Simulation summary

At the r²SCAN level, Hf at the Ru(0001)/O-terminated α-quartz SiO2(0001) coincidence interface (A = 0.82 nm² per solute, coincidence lattice of 13:4 surface meshes, azimuthal rotation 13.9°, SiO2 strained by -0.9% and -0.9%) (remark: this method missed its lab check; an idealized interface, with no sites tried inside the SiO2; the fracture surfaces are metastable; the bare oxygen-rich face may have a lower form) shows a Rice-Wang strengthening energy per solute atom (positive = strengthening, negative = embrittling), solute remaining on the Ru surface of 2.81 eV and a Δ(2γ_int), solute on the Ru fracture surface of 0.55 J/m2.

At the RPBE level, Cu at the coincidence interface of Ru(0001) with β-Si3N4(0001) (A = 1.58 nm² per solute, coincidence lattice of 25:3 surface meshes, azimuthal rotation 30°, Si3N4 strained by 2.6% and 2.6%) (remark: the same calculation in r2SCAN missed its lab check; an idealized interface, with no sites tried inside the Si3N4; the fracture surfaces are metastable; includes a transfer of charge that parted faces wouldn't have) shows a change in Griffith work of interfacial separation per solute atom (Rice-Wang, negative if embrittling), solute on the Si3N4 fracture surface of 0.64 eV.

At the r²SCAN level, substitutional W on Cu sites at the (112)[1-10] symmetric tilt grain boundary of θ-phase CuAl2 (Γ = 1/0.83 atoms/nm²) (remark: not checked against measurements; the fracture surfaces are metastable) shows a change in ideal work of separation per segregant atom, Rice-Wang thermodynamic model, segregant at its most favourable site on either fracture surface (negative if embrittling) of 0.03 eV, an areal change in separation energy caused by the solute, for the most favorable site on either fracture surface of 0.01 J/m2 and an E_seg^FS (substitutional in bulk CuAl2 → lowest-energy site on either fracture surface, negative = bound) of -0.99 eV.

At the r²SCAN level, N at the Σ9 (114)[1-10] symmetric tilt grain boundary in bcc W (one solute atom per 0.85 nm²) (remark: only its sign was checked against measurements) shows a change in ideal work of separation per segregant atom, Rice-Wang thermodynamic model, segregant at its most favourable site on either fracture surface (negative if embrittling) of -1.38 eV and an areal change in separation energy caused by the solute, for the most favorable site on either fracture surface of -0.26 J/m2.